First-principles data

Cu2GaAlO4 [P-3m1] was studied in DFT (LDA), where its lowest zone-center optical phonon frequency (negative if imaginary) equals 67.19 1/cm.

Within MACE-MPA-0+D3(BJ) (machine-learned potential), ordered Zn$_2$Ge$_{0.5}$Si$_{0.5}$O$_4$ [I-4] is found to have a lowest zone-center optical phonon frequency (negative if imaginary) of 87.93 1/cm.

Within MACE-MPA-0 (machine-learned potential), IrRuSi$_2$ [Pmn2$_1$] is found to have a lowest zone-center optical phonon frequency (negative if imaginary) of 86.44 1/cm.

ordered Si$_{0.125}$Ge$_{0.875}$ [P-43m] (under biaxial strain of +1.6% in the (111) plane) was studied in Tersoff (force field), where its lowest zone-center optical phonon frequency (negative if imaginary) equals 155.4 1/cm.

InGa2Sb3 [P3m1] was studied in DFT (LDA), where its lowest zone-center optical phonon frequency (negative if imaginary) equals 33.33 1/cm.

Within PET-MAD-S 1.6+D3(BJ) (machine-learned potential), ordered In$_{0.5}$Ga$_{0.5}$P$_{0.5}$As$_{0.5}$ [Pmm2] (under biaxial strain of -0.5% in the (100) plane) is found to have a lowest zone-center optical phonon frequency (negative if imaginary) of 73.13 1/cm.

Within DFT (PBEsol), CrHfN$_2$ [P-6m2] is found to have a lowest zone-center optical phonon frequency (negative if imaginary) of 184.7 1/cm.

C$_4$HfTa$_3$ [Pm-3m] was studied in DFT (r2SCAN), where its lowest zone-center optical phonon frequency (negative if imaginary) equals 149.6 1/cm.